{"compound": "indium zinc oxide (amorphous, 1 In per 1 Zn)", "system": "Zn atom (neighbours O at 1.93, 1.99 and 1.99 Å; nearest metal Zn at 2.83 Å; 1.96 Å from the defect) at an O vacancy (charge +1; the missing O was bonded to 1 In and 2 Zn; nearest metals Zn at 1.7 Å, Zn at 2.0 Å, In at 2.4 Å, In at 3.4 Å and Zn at 3.6 Å)", "method": "HSE06 on r2SCAN geometries", "remark": "a learned potential made the glass; the structure isn't a minimum in HSE06; it may ionize in a larger cell; this form is never the stable one in HSE06", "s-like net spin within the atom's PAW radius [electrons]": 0.045, "p component of the local spin magnetization in the PAW sphere [electrons]": 0.047, "d-projected spin population within the atomic PAW sphere [electrons]": 0.007}
{"compound": "amorphous In-Ga-Zn oxide (In:Ga:Zn = 1:1:2)", "system": "In atom (neighbours O at 2.06, 2.22, 2.26, 2.33, 2.52 and 2.55 Å; nearest metal Zn at 2.77 Å; 2.78 Å from the defect) with the most spin in its sphere at an O vacancy (charge +1; the missing O was bonded to 2 In and 2 Zn; nearest metals Zn at 1.7 Å, In at 2.3 Å, In at 2.8 Å, Zn at 3.1 Å and Ga at 3.1 Å)", "method": "LAK on r2SCAN geometries", "remark": "a learned potential made the glass; it may ionize in a larger cell; this form is never the stable one in HSE06", "s-like net spin within the atom's PAW radius [electrons]": 0.086, "p component of the local spin magnetization in the PAW sphere [electrons]": 0.047, "d-projected spin population within the atomic PAW sphere [electrons]": 0.002}
{"compound": "amorphous 4:2:3 indium-gallium-zinc oxide", "system": "In atom (neighbours O at 2.12, 2.19, 2.19, 2.23, 2.24 and 2.47 Å; nearest metal Zn at 3.09 Å; 4.97 Å from the defect) at an O vacancy (charge +1; the missing O was bonded to 3 In and 1 Zn; nearest metals Zn at 2.0 Å, In at 2.1 Å, In at 2.6 Å, In at 3.1 Å and Zn at 3.6 Å)", "method": "LAK on r2SCAN geometries", "remark": "a learned potential made the glass; it may ionize in a larger cell; this form is never the stable one in HSE06", "s-like net spin within the atom's PAW radius [electrons]": 0.007, "p component of the local spin magnetization in the PAW sphere [electrons]": 0.004, "d-projected spin population within the atomic PAW sphere [electrons]": 0.001}
{"compound": "amorphous 1:3:2 indium-gallium-zinc oxide", "system": "Ga atom (neighbours O at 1.80, 1.81, 1.89 and 1.89 Å; nearest metal Ga at 3.09 Å; 2.49 Å from the defect) at interstitial H (charge 0; as H on metal; nearest metals Zn at 1.9 Å, Zn at 2.5 Å, Ga at 2.5 Å, Zn at 2.7 Å and Ga at 3.0 Å)", "method": "HSE06 on r2SCAN geometries", "remark": "a learned potential made the glass; the structure isn't a minimum in HSE06; this form is never the stable one in HSE06", "s-like net spin within the atom's PAW radius [electrons]": -0.003, "p component of the local spin magnetization in the PAW sphere [electrons]": -0.004, "d-projected spin population within the atomic PAW sphere [electrons]": 0.000}